## LiNbO3-type TaLiO3, Cu-for-Ta substitution
r²SCAN with HSE06 band edges results
remark: a further charge may be stable; this method missed its lab check
lowest stable charge state q: -4 e

## cubic ordered In0.75Al0.25As (P-43m), Re-for-Al substitution, ordered alloy
DD-RSH-CAM results
lowest stable charge state q: 0.00 e

## tetragonal ZrSiO4 (I4_1/amd), B-for-O substitution
r²SCAN with HSE06 band edges results
remark: the carriers may be the host's own; a charge may not be stable
lowest stable charge state q: -3 e

## corundum-type Ga2O3, Pt at an interstitial site
r²SCAN with HSE06 band edges results
remark: a lower state may be missing
lowest stable charge state q: 0.00 e

## tetragonal ordered AlSb0.5As0.5 (P-4m2), Ni at an interstitial site, ordered alloy
r²SCAN+rVV10 with HSE06 band edges results
remark: a lower state may be missing
lowest stable charge state q: 0.00 e

## luzonite Ga0.75Al0.25As (P-43m), W at an interstitial site, ordered alloy
DD-RSH-CAM results
remark: a lower state may be missing; a further charge may be stable; this method missed its lab check
lowest stable charge state q: 0.00 e

## zinc-blende GaP (F-43m), Ir on Ga's site
DD-RSH-CAM results
lowest stable charge state q: -2 e

## Al2MgO4 spinel, Si at an interstitial site
DD-RSH-CAM results
remark: a lower state may be missing; this method missed its lab check
lowest stable charge state q: -2 e

## orthorhombic ZrPbO3, N at an interstitial site
r²SCAN with HSE06 band edges results
remark: a lower state may be missing; the guest may have taken a host atom's site; a further charge may be stable
lowest stable charge state q: -3 e

## cubic Sc2O3 (Ia-3), Pd-for-Sc substitution, at the 8a Wyckoff position with 6 O nearest neighbours, average distance 2.12 Å
HSE06 results
remark: a further charge may be stable
lowest stable charge state q: -3 e

## triclinic ordered GeSe0.75S0.25 (P-1), Ir-for-Ge substitution, ordered alloy, Wyckoff 2i, site coordination 1 S + 2 Se, d_avg = 2.53 Å
HSE06 results
remark: a charge may not be stable
lowest stable charge state q: -3 e

## cubic ordered Ga0.75Al0.25P (P-43m), W at an interstitial site, ordered alloy
HSE06 results
remark: a lower state may be missing; this method missed its lab check
lowest stable charge state q: 0.00 e

## monoclinic Al7BN8 (Cm), Cd-for-B substitution, ordered alloy
HSE06 results
remark: a charge may not be stable; the carriers may be the host's own; not checked against measurements
lowest stable charge state q: -3 e

## Ge, substitutional Li
r²SCAN with HSE06 band edges results
remark: a further charge may be stable; a charge may not be stable; this method missed its lab check
lowest stable charge state q: -3 e

## Pb2ZrTiO6 (R3m), Ag on Zr's site
DD-RSH-CAM results
remark: a further charge may be stable
lowest stable charge state q: -3 e

## hexagonal MoTe2, Ce-for-Mo substitution
DD-RSH-CAM results
remark: not checked against measurements
lowest stable charge state q: -2 e